Simulation summary

La4Sn2O (space group I4/mmm) by DFT-r2SCAN -> E_form -1.5 eV/atom
SbAsTe2S (space group P3m1), (01-12) surface by r2SCAN+rVV10 -> γ_surf 0.3 J/m²
MgPtSn (space group P-62m, no. 189) by DFT-r2SCAN -> incompressibility 102 GPa
Ga5Al3O12 (space group P1, no. 1) by DFT-HSE06 -> net magnetic moment μ 0.0 μB per atom
Se2S (space group C2, no. 5) by DFT-r2SCAN -> volume 29 A^3/atom
Mg4CdSb10 (space group I4_1, no. 80), temperature: 600, bands: hse06, carriers: holes, doping: 19 by r2SCAN's bands fitted to HSE06's (with spin-orbit coupling) -> band-gap energy of the bands employed, from HSE06 with spin-orbit coupling (SOC) 1.31 eV
NbBe2C2 (space group P63/mmc) by isotropic Eliashberg theory in PBEsol -> Tc (isotropic Migdal–Eliashberg) 13.1 K
GeSi (space group P-6m2, no. 187), carriers: holes by PBEsol, with the gap widened to HSE06's -> ion-clamped dielectric constant (Eg increased to the HSE06 value) 13.3, ε_static (Eg widened to the HSE06 value) 13.3
MgZnS2 (space group P-4m2, no. 115) by DFT-HSE06 -> theoretical bandgap 3.8 eV
MgCd (space group Pmma) by revTPSS -> density ρ 5.50 g/cm^3, density of states at the Fermi energy 0.29 per eV per atom
CaTa3ON5 (space group P3_1, no. 144) by DFT-HSE06 (remark: without LO-TO splitting) -> top zone-centre optical mode 925 cm^-1
Mg8Ti4O7N5 (space group C2/m) by DFT-r2SCAN -> theoretical bandgap 0.0 eV
CaC7 (space group Cmmm, no. 65) by DFT-r2SCAN -> E_form 0.0 eV/atom
K7CaSc(CN2)6 (space group R3m) by DFT-r2SCAN -> density ρ 2.28 g/cm^3, decomposition energy (negative if stable) -3 meV atom⁻¹, energy of cohesion 5.01 eV/atom
ZrTeS (space group C2/m), (100) surface by r2SCAN+rVV10 -> γ_surf 0.2 J/m²
trirutile NiTa2O6, temperature: 300 by r2SCAN+U (remark: without scattering by spins) -> r2SCAN+U BTE mean phonon thermal conductivity at 300 K neglecting phonon-isotope scattering 6.56 W m-1 K-1